Calculated properties

| Crystal | Space group | System | Method | Remark | Result |
|---|---|---|---|---|---|
| reaction CoCp(CO)2* → Co(CO)2* + (Cp)* on Si-terminated CoSi2(111) precovered with 2.7 N(CH3)2 per nm² | - | A = 1.49 nm² | harmonic transition-state theory on RPBE//rev-vdW-DF2 | a lower path may have been missed; the saddle is mainly another motion than the bond's breaking; may be too fast, as any rise to the separated fragments isn't counted; DFT didn't follow the whole path; the reactant is unbound in this method, so this means little | log10 of the forward rate constant in s⁻¹ (200 °C) 4.1; log10 of the forward rate constant in s⁻¹ (300 °C) 5.9; log10 of the forward rate constant in s⁻¹ (400 °C) 7.1 |
| bixbyite In2O3 | Ia-3 | Os on In's site, on the In site with 6 O neighbours at a mean 2.19 Å, net spin 2 μB at charge +3 and 3 μB at charge +2, in a metastable form at charge +2 | HISS | the host also self-traps holes; such values missed their lab check | vertical emission energy if radiative (hole capture at charge +2) 0.08 eV; vertical photoionization energy (hole release from charge +3) 2.48 eV |
| otherwise H-covered Si(001)-2×1, with its top layer of Ge | - | reaction GeH2C4H9* → GeH3* + CH2C(CH3)2(g) (β-hydride elimination; the group's β H atom goes to the Ge atom that bore the alkyl) at the two atoms of one dimer (Ge-GeH2C4H9 and Ge-H), simulation cell of area 2.36 nm² | transition-state theory on RPBE//r2SCAN+rVV10 | not checked against measurements | log10 of the rate constant of crossing the barrier in s⁻¹ (400 °C) -10.2; log10 of the rate constant of crossing the barrier in s⁻¹ (600 °C) -4.8; log10 of the rate constant of crossing the barrier in s⁻¹ (800 °C) -1.3; log10 of the rate constant of crossing the barrier in s⁻¹ (1000 °C) 1.0 |
| bare WC(0001), ending in W | - | ordered monolayer of the thiol C10H5F17S (R-SH → RS* + ½ H2, R = 1H,1H,2H,2H-perfluorodecyl), surface density 2.28 molecules per nm², 1 in each cell | rev-vdW-DF2 | this kind of calculation missed its lab check; such tilts were far too large | tilt of the tails from the surface normal 57 degrees |
| monoclinic HfO2 | P21/c | Mg on Hf's site next to W on Hf's site, charge -1, spin 1/2, about C1 symmetry, nucleus: Hf with 7 O at 2.04 to 2.24 Å, 3.48 Å from the atom with the most spin | HSE | - | net spin on the atom (in its Voronoi cell) 0.001 electrons; net d spin on the atom (in its PAW sphere) 0.001 electrons |
| Ge(100)-(2×1), with one SH and one H on each dimer, and every SH on the same side of the row | - | surface S atom (bonded to Ge, and to Zn of the adsorbate; 0.1 Å below the adsorbate-free surface's top heavy atom) beside the adsorbed product of the step S-H* + ZnEt2 → S-ZnEt* + C2H6, coverage 0.78 per nm² | r2SCAN+rVV10 | the product may have lower forms | bond length S-Ge 2.21 Å; bond length S-Zn (to the adsorbate) 2.23 Å |
| the reaction CH3OH* → CH3O* + H* on Ru(0001) precovered with 2.9 tmm per nm² | - | 1.02 nm² cell, tmm: trimethylenemethane | rev-vdW-DF2 | not checked against measurements | reaction energy (each species adsorbed separately) -0.51 eV |
| aqueous [Mo(C6H6O7)(OH)2(H2O)] | - | distorted octahedral, triplet, ligand bound by 1 alcohol OH and 2 carboxyl O, protonated at carboxyl O and coordinated alcohol O; ligand, in any protonation state: citrate | B3LYP-D4/C-PCM with no outer waters | - | O-H bond length of the most positive H 0.973 Å; zero-point energy 480.2 kJ/mol; coordination number of Mo 6 |
| initially adsorbate-free p(2×2) asymmetric-dimer Si(100) slab with F added at an areal density of 13.5 nm⁻² | - | one impact of a neutral 50 eV Ar atom, 55° from the surface normal, b = 1.98 Å from F (1.0 Å above the top) and b = 0.81 Å from F (0.9 Å above the top), T_slab = 0 K, depth below the uppermost host atom, negative above | r2SCAN molecular dynamics | one trajectory, not a mean | kinetic energy of the projectile (at 26.2 fs) 44.53 eV; kinetic energy of the projectile (at 30.9 fs) 29.79 eV; kinetic energy of the projectile (at 44.8 fs) 12.25 eV; kinetic energy of the projectile (at 72.6 fs) 9.37 eV; kinetic energy of the projectile (at 92.5 fs) 9.22 eV; kinetic energy of the projectile (at 122.6 fs) 9.34 eV |
| the reaction Ru(chd)(CO)3* → Ru(chd)(CO)2* + CO* on Ru/Si-terminated CsCl-type RuSi(110) | - | chd: 1,3-cyclohexadiene | rev-vdW-DF2 | this method puts whole depositions too far uphill | reaction energy (each species adsorbed separately) -1.20 eV |
| gallium mononitride (GaN) | - | Li_i-Li_Ga associate, charge 0, spin 1/2, about Cs symmetry, nucleus: Li with 3 N at 1.96 to 2.05 Å, 1 Li at 2.03 Å and 4 Ga at 2.43 to 2.62 Å, part of the defect, 1.96 Å from the atom with the most spin | HSE | - | principal ⁷Li hyperfine value (smallest in size) 6.40 MHz; principal ⁷Li hyperfine value (middle in size) 6.56 MHz; principal ⁷Li hyperfine value (largest in size) 19.0 MHz |
| rutile tin(IV) oxide | - | Nb_Sn-Ga_Sn associate, charge +1, spin 1/2, about Cs symmetry, nucleus: Nb with 6 O at 1.86 to 2.09 Å, part of the defect, 4.81 Å from the atom with the most spin | HSE | transition-metal guests' couplings missed their lab check | principal ⁹³Nb hyperfine value (smallest in size) -0.08 MHz; principal ⁹³Nb hyperfine value (middle in size) -0.15 MHz; principal ⁹³Nb hyperfine value (largest in size) 0.35 MHz; core-polarization part of the isotropic ⁹³Nb hyperfine coupling 0.02 MHz |